First-principles data

r²SCAN + SOC gives conduction electrons in mercury tin sulfide (HgSnS) (Cmcm, No. 63) (remark: The undoped crystal's own electrons and holes change the coefficient by 10 μV/K or more up to 10²⁰ per cm³ at 300 K, up to 10²¹ at 600 K and up to 10²¹ at 900 K, and the second set's often at heavier doping and lower temperature too. Those values hang on the overlap, and on giving electrons and holes the same relaxation time. r2SCAN can close a real gap. HSE06 gives these bands no gap) a thermoelectric power (TEP) at 900 K with doping of 1e+18 per cubic centimetre of -12 μV/K, a thermoelectric power (TEP) at 900 K with doping of 1e+19 per cubic centimetre of -13 μV/K, a thermoelectric power (TEP) at 900 K with doping of 1e+20 per cubic centimetre of -22 μV/K and a thermoelectric power (TEP) at 900 K with doping of 1e+21 per cubic centimetre of -38 μV/K.
r²SCAN + SOC gives conduction electrons in (NH4)2SrFe(CN)6 (P2_1/c, No. 14) (remark: The electrons are so heavy that they may hop rather than move in bands, which the calculation assumes) a thermoelectric power (TEP) at 900 K with doping of 1e+18 per cubic centimetre of -792 μV/K, a thermoelectric power (TEP) at 900 K with doping of 1e+19 per cubic centimetre of -593 μV/K, a thermoelectric power (TEP) at 900 K with doping of 1e+20 per cubic centimetre of -394 μV/K and a thermoelectric power (TEP) at 900 K with doping of 1e+21 per cubic centimetre of -194 μV/K.
r²SCAN + SOC gives hole carriers in strontium zinc fluoride (Sr4Zn3F14) (P-62m, No. 189) (remark: The holes are so heavy that they may hop rather than move in bands, which the calculation assumes) a thermoelectric power (TEP) at 900 K with doping of 1e+18 per cubic centimetre of 865 μV/K, a thermoelectric power (TEP) at 900 K with doping of 1e+19 per cubic centimetre of 667 μV/K, a thermoelectric power (TEP) at 900 K with doping of 1e+20 per cubic centimetre of 468 μV/K and a thermoelectric power (TEP) at 900 K with doping of 1e+21 per cubic centimetre of 267 μV/K.
HSE06 + SOC predicts that conduction electrons in K2NiF4-type Ba2O4Pb has a thermoelectric power (TEP) at 900 K with doping of 1e+18 per cubic centimetre of -534 μV/K, a thermoelectric power (TEP) at 900 K with doping of 1e+19 per cubic centimetre of -338 μV/K and a thermoelectric power (TEP) at 900 K with doping of 1e+20 per cubic centimetre of -160 μV/K.
r²SCAN + SOC predicts that hole carriers in O5SiSrTi (C2/c, No. 15) has a thermoelectric power (TEP) at 900 K with doping of 1e+18 per cubic centimetre of 846 μV/K, a thermoelectric power (TEP) at 900 K with doping of 1e+19 per cubic centimetre of 648 μV/K, a thermoelectric power (TEP) at 900 K with doping of 1e+20 per cubic centimetre of 450 μV/K and a thermoelectric power (TEP) at 900 K with doping of 1e+21 per cubic centimetre of 254 μV/K.
HSE06 + SOC gives electrons in AgHgSbSe2 (P21/m) a thermoelectric power (TEP) at 900 K with doping of 1e+18 per cubic centimetre of -91 μV/K, a thermoelectric power (TEP) at 900 K with doping of 1e+19 per cubic centimetre of -209 μV/K, a thermoelectric power (TEP) at 900 K with doping of 1e+20 per cubic centimetre of -306 μV/K and a thermoelectric power (TEP) at 900 K with doping of 1e+21 per cubic centimetre of -117 μV/K.
r²SCAN + SOC gives conduction electrons in strontium calcium bismuth selenide (Sr2Ca2Bi2Se) (I4/mmm, No. 139) (remark: The undoped crystal's own electrons and holes change the coefficient by 10 μV/K or more up to 10¹⁸ per cm³ at 900 K, and the second set's often at heavier doping and lower temperature too. Those values hang on the gap, and on giving electrons and holes the same relaxation time. r2SCAN usually makes a gap too narrow. HSE06 gives these bands a gap of 0.48 eV) a thermoelectric power (TEP) at 900 K with doping of 1e+18 per cubic centimetre of -246 μV/K, a thermoelectric power (TEP) at 900 K with doping of 1e+19 per cubic centimetre of -353 μV/K, a thermoelectric power (TEP) at 900 K with doping of 1e+20 per cubic centimetre of -196 μV/K and a thermoelectric power (TEP) at 900 K with doping of 1e+21 per cubic centimetre of -98 μV/K.
r²SCAN + SOC predicts that hole carriers in Hf2O7Y2 pyrochlore has a thermoelectric power (TEP) at 900 K with doping of 1e+18 per cubic centimetre of 798 μV/K, a thermoelectric power (TEP) at 900 K with doping of 1e+19 per cubic centimetre of 599 μV/K, a thermoelectric power (TEP) at 900 K with doping of 1e+20 per cubic centimetre of 402 μV/K and a thermoelectric power (TEP) at 900 K with doping of 1e+21 per cubic centimetre of 210 μV/K.